bare GaN(10-10), surface Ga atom (bonded to 3 N, and to C of the adsorbate; 0.1 Å above the adsorbate-free surface's top heavy atom) beside intact adsorbed Pt(MeCp)Me3, coverage 1.01 per nm² | PBEsol ΔSCF on r2SCAN+rVV10 geometries (remark: its lab check passed, but had no case like this; partly dissociated, with a bond stretched by over 18%; at best metastable, as a reacted form is lower) | core-level Ga 2p3/2 binding-energy shift (relative to the substrate's own line): -0.18 eV
bare In0.5Ga0.5As(110), surface Ga atom (bonded to 3 As, and to O of the adsorbate; 0.6 Å below the adsorbate-free surface's top heavy atom) beside intact adsorbed acetylacetone (enol), coverage 0.69 per nm² | r2SCAN ΔSCF on r2SCAN+rVV10 geometries (remark: its lab check passed, but had no case like this; the alloy is an ordered stand-in) | core-level Ga 2p3/2 binding-energy shift (relative to the substrate's own line): 0.17 eV | initial-state part of the Ga 2p3/2 shift (relative to the substrate's own line): -0.14 eV | final-state (screening) part of the Ga 2p3/2 shift (relative to the substrate's own line): 0.31 eV
hydroxylated β-Ga$_2$O$_3$(010) surface with 5.8 terminal and 5.8 bridging OH groups per nm², surface Ga atom (bonded to 3 O, and to N of the adsorbate; 1.6 Å below the adsorbate-free surface's top heavy atom) beside the adsorbed product of the step OH* + N2H4 → NHNH2* + H2O, at a coverage of 0.73/nm² | PBEsol ΔSCF on r2SCAN+rVV10 geometries (remark: its lab check passed, but had no case like this; the product may have lower forms) | core-level Ga 2p3/2 binding-energy shift (relative to the substrate's own line): -0.05 eV
clean (110)-oriented GaAs surface, surface Ga atom (bonded to 3 As, and to N of the adsorbate; 0.2 Å below the adsorbate-free surface's top heavy atom) beside intact adsorbed HfCp(NMe2)3, at a coverage of 0.74/nm² | PBEsol ΔSCF on r2SCAN+rVV10 geometries (remark: its lab check passed, but had no case like this) | core-level Ga 2p3/2 binding-energy shift (relative to the substrate's own line): -0.11 eV